## an O vacancy near the interface of Al-doped HfO2/SiO2 on Si(001), 0.8 Å into the amorphous SiO2 from interface 2, the first interface of SiO2 with HfO2, total charge 0, reaction: Si-Si + a free H atom → Si• + H-Si, or a bridge of H
DFT-r2SCAN results
remark: one path at one site in one model; may include a change elsewhere in the stack; not checked against measurements
energy of the transition state relative to the neutral site alone and a free H atom: 0.01 eV
EFS relative to neutral site + free H atom: -0.94 eV

## In-Ga-O in the amorphous phase (In:Ga at. ratio 3:1), In atom (neighbours O at 2.10, 2.20, 2.20, 2.20 and 2.39 Å; H at 1.89 Å; nearest metal In at 3.04 Å; 1.89 Å from the defect) at an O vacancy holding one H (charge +1; as H on metal; the missing O was bonded to 3 In and 1 Ga; nearest metals In at 2.1 Å, In at 2.1 Å, Ga at 2.4 Å, In at 2.6 Å and In at 3.6 Å)
LAK on r²SCAN geometries results
remark: such values missed their lab check, which had only other elements; a learned potential made the glass
¹¹⁵In nuclear quadrupole coupling constant (C_Q): -86 MHz
EFG tensor asymmetry: 0.42

## ordered Mg0.5Zn0.5Se (space group P-4m2, no. 115), Co at an interstitial site (Co_i), an ordered alloy
r²SCAN+rVV10 with HSE06 band edges results
remark: a lower state may be missing
upper limit of the stable charge-state range: 2 e
q_min (lowest stable charge state): 0.00 e

## In-Zn-O in the amorphous phase (In:Zn at. ratio 5:1), O atom (bonded to 3 In; to 4 In without the defect; 2.21 Å from the defect) at an O vacancy (charge +2; the missing O was bonded to 4 In; nearest metals In at 2.3 Å, In at 2.7 Å, In at 2.7 Å, In at 2.9 Å and In at 3.5 Å)
HSE06 on r²SCAN geometries results
remark: such values missed their lab check; a learned potential made the glass; includes a lasting rearrangement of the glass
¹⁷O quadrupole coupling C_Q (eQV_zz/h): 4.32 MHz

## Al3Sc (space group Pm-3m), L12 structure, in compression along [111], other stresses relaxed
DFT-r2SCAN results
remark: past the first instability in r2SCAN
min. phonon freq. (14% compressive strain, small-supercell q-points, excl. Γ acoustic modes, imaginary if < 0): -0.66 THz
min. phonon freq. (16% compressive strain, small-supercell q-points, excl. Γ acoustic modes, imaginary if < 0): -3.66 THz
min. phonon freq. (18% compressive strain, small-supercell q-points, excl. Γ acoustic modes, imaginary if < 0): -5.05 THz

## lone silicon adatom on monolayer WS2
r²SCAN+rVV10 results
distance to the closest S atom at the energetically most favorable site: 2.20 Å
adsorption height at the most stable site, measured from the clean surface's topmost atom: 2.20 Å
q_Bader at the most stable adsorption site: 0.45 e
adatom local spin magnetic moment, magnitude, by Hirshfeld analysis at the energetically most favourable site: 1.27 Bohr magnetons

## gas-phase reaction In(NH2)2F + NH3 → In(NH2)3 + HF
ωB97X-D3(BJ) results
ΔS_rxn at 298 K and 1 bar: -10.0 J/(mol K)
ZPE correction to ΔH_rxn: -6.4 kJ/mol

## hydroxylated hexagonal La2O3(0001), with 10.0 OH per nm², reaction O-AlMe2* + H2O → O-AlMe(OH)* + CH4 (co-reactant's ligand exchange; following O-H* + AlMe3 → O-AlMe2* + CH4; the grafted Al is bonded to one O and one OH of the surface), 1.20 nm² cell
transition-state theory on ωB97M-V//r²SCAN+rVV10 results
remark: r2SCAN+rVV10 missed its lab check on barriers; a higher saddle may lie on the way; the barrier may be largely the molecule's release from another site
lg(k/s⁻¹), adsorbed state → TS, at 400 °C: 4.7